{"formula": "delafossite CuYO₂", "sg": "R3̄m", "case": "+1% biaxial strain in the (11-20) plane", "xc": "WC", "strain energy per atom [meV/atom]": 2.494, "mean in-plane stress σ∥ (positive = tensile) [GPa]": 2.608}
{"formula": "tetragonal TiZrSi", "sg": "I4/mmm", "case": "-1.2% biaxial strain in the (001) plane", "xc": "PET-OMat-S (machine-learned potential)", "remark": "without LO-TO splitting", "highest-frequency Γ mode without LO–TO splitting [cm-1]": 343}
{"formula": "tetragonal HgCd₂MgSe₄", "sg": "I4̄2m", "xc": "r²SCAN", "volume [Å^3/atom]": 28.3}
{"formula": "tetragonal Ag₅Zr", "sg": "P4/mmm", "xc": "r²SCAN+rVV10", "volume [Å^3/atom]": 17.7}
{"formula": "Y3Tl3S3TeSe2", "sg": "Cm", "xc": "r²SCAN", "volume [Å^3/atom]": 28.7}
{"formula": "tetragonal RuCoSrGe₂", "sg": "I4̄m2", "xc": "PBEsol", "remark": "without LO-TO splitting", "highest-frequency Γ mode without LO–TO splitting [cm-1]": 305}
{"formula": "tetragonal Zn₄Cu₆VTa", "sg": "I4/mmm", "case": "+2.4% shear strain between [110] and [001]", "xc": "HISS", "remark": "doubtful: it relaxed to a cell whose proportions differ from the given one's by over 8%", "DOS within ~0.4 eV of EF [states/eV per atom]": 0.314, "strain energy per atom [meV/atom]": 2.506, "τ [GPa]": 2.569}
{"formula": "monoclinic MgSeS", "sg": "Cm", "xc": "r²SCAN+D4", "remark": "doubtful: it includes the strain energy of another functional's geometry", "MgSe₂–MgS₂ mixing energy (R3̄m endmembers as reference) [meV/atom]": 20.81}
{"formula": "monoclinic IrFe₅", "sg": "C2/m", "xc": "HSE06", "net magnetization [μB per atom]": 2.62}
{"formula": "cubic RuCaSrH₆", "sg": "F4̄3m", "xc": "RPA@r²SCAN", "formation enthalpy [eV per atom]": -0.62}
{"formula": "orthorhombic Ti₂PbSrO₆", "sg": "Pmm2", "xc": "mBJ", "remark": "doubtful", "directional harmonic mean hole mass ⟨1/mh*⟩⁻¹ [m_0]": 1.201}
{"formula": "hexagonal ZrHfCSe", "sg": "P6₃mc", "xc": "LDA+SOC", "DOS within ~0.2 eV of EF [states/eV per atom]": 0.190}